DFT results

[r2SCAN+SOC] (010)-oriented SrAg₂InGa surface [Imm2], thickness t = 4.5 Å: WF = 3.6 eV